Formula; Method; Remark; Result; experimental value
junction between BiLuO3 and Ba0.5Pb0.5HfO3, coherently strained to (001)-oriented BiLuO3; a dielectric-dependent hybrid + SOC; this method failed a lab check: barrier for electrons; conduction band lineup (Ba0.5Pb0.5HfO3 measured from BiLuO3) 0.485 eV; -
junction between AlAs and AlGaAs (6.25% Al), coherently strained to (001)-oriented GaAs; HSE06 + SOC; -; "conduction band lineup (Al0.0625Ga0.9375As measured from AlAs) -0.048 eV; valence band lineup (AlAs measured from Al0.0625Ga0.9375As) -0.550 eV; calculated band gap of AlAs 1.971 eV; calculated band gap of Al0.0625Ga0.9375As 1.373 eV"; -
junction between Ge and Si0.5Ge0.4375Sn0.0625, coherently strained to (001)-oriented Ge; HSE06 + SOC; -; "conduction band lineup (Si0.5Ge0.4375Sn0.0625 measured from Ge) -0.240 eV; valence band lineup (Ge measured from Si0.5Ge0.4375Sn0.0625) 0.289 eV; calculated band gap of Ge 0.716 eV; calculated band gap of Si0.5Ge0.4375Sn0.0625 0.765 eV"; -
junction between Zn0.875Mg0.125S0.5625Te0.4375 and Zn0.5625Cd0.4375S0.75Te0.25, coherently strained to (001)-oriented GaAs; HSE06 + SOC; -; "conduction band lineup (Zn0.5625Cd0.4375S0.75Te0.25 measured from Zn0.875Mg0.125S0.5625Te0.4375) -0.648 eV; valence band lineup (Zn0.875Mg0.125S0.5625Te0.4375 measured from Zn0.5625Cd0.4375S0.75Te0.25) 0.195 eV; calculated band gap of Zn0.875Mg0.125S0.5625Te0.4375 2.177 eV; calculated band gap of Zn0.5625Cd0.4375S0.75Te0.25 1.725 eV"; -
Al0.1875Ga0.8125As0.0625Sb0.9375/Al0.5625Ga0.4375Sb on InAs(110); HSE06 + SOC; -; "conduction band lineup (Al0.5625Ga0.4375Sb measured from Al0.1875Ga0.8125As0.0625Sb0.9375) 0.281 eV; valence band lineup (Al0.1875Ga0.8125As0.0625Sb0.9375 measured from Al0.5625Ga0.4375Sb) 0.103 eV; calculated band gap of Al0.1875Ga0.8125As0.0625Sb0.9375 0.778 eV; calculated band gap of Al0.5625Ga0.4375Sb 1.162 eV"; -
junction between Al0.875Ga0.125P0.75Sb0.25 and Ge, coherently strained to (110)-oriented GaAs; HSE06 + SOC; this method failed a lab check: barrier for electrons; conduction band lineup (Ge measured from Al0.875Ga0.125P0.75Sb0.25) 0.138 eV; -
junction between InAsSb (6.25% Sb) and InGaSb (25% In), coherently strained to (001)-oriented GaSb; HSE06 + SOC; -; "conduction band lineup (In0.25Ga0.75Sb measured from InAs0.9375Sb0.0625) 0.784 eV; valence band lineup (InAs0.9375Sb0.0625 measured from In0.25Ga0.75Sb) -0.592 eV; calculated band gap of InAs0.9375Sb0.0625 0.208 eV; calculated band gap of In0.25Ga0.75Sb 0.400 eV"; -
junction between GaN and InAlN (18.75% In), coherently strained to (0001)-oriented In0.1875Al0.8125N; HSE06 + SOC; -; "conduction band lineup (In0.1875Al0.8125N measured from GaN) 0.308 eV; calculated band gap of GaN 3.219 eV; calculated band gap of In0.1875Al0.8125N 3.669 eV"; -
junction between β-Ga2O3 and β-Al0.5In0.25Ga1.25O3, coherently strained to (010)-oriented β-Al0.25Ga1.75O3; a dielectric-dependent hybrid + SOC; -; "conduction band lineup (β-Al0.5In0.25Ga1.25O3 measured from β-Ga2O3) 0.217 eV; calculated band gap of β-Ga2O3 5.107 eV; calculated band gap of β-Al0.5In0.25Ga1.25O3 5.194 eV"; -
junction between β-Ga2O3 and β-(Al0.375Ga0.625)2O3, coherently strained to (001)-oriented β-AlGaO3; a dielectric-dependent hybrid + SOC; -; "conduction band lineup (β-(Al0.375Ga0.625)2O3 measured from β-Ga2O3) 0.709 eV; calculated band gap of β-Ga2O3 5.256 eV; calculated band gap of β-(Al0.375Ga0.625)2O3 5.994 eV"; -
junction between GaAsSb (50% Sb) and InP, coherently strained to (001)-oriented InP; HSE06 + SOC; -; "conduction band lineup (InP measured from GaAs0.5Sb0.5) -0.154 eV; valence band lineup (GaAs0.5Sb0.5 measured from InP) 0.797 eV; calculated band gap of GaAs0.5Sb0.5 0.741 eV; calculated band gap of InP 1.384 eV"; the interface of GaAs0.5Sb0.5 with InP: valence band offset = 0.62 eV (GaAs0.5Sb0.5's edge is the higher, approximate, type-II alignment)
junction between HgZnSe (50% Hg) and CdS, coherently strained to (110)-oriented InP; HSE06 + SOC; -; "conduction band lineup (CdS measured from Hg0.5Zn0.5Se) 0.433 eV; valence band lineup (Hg0.5Zn0.5Se measured from CdS) 0.804 eV; calculated band gap of Hg0.5Zn0.5Se 0.850 eV; calculated band gap of CdS 2.087 eV"; -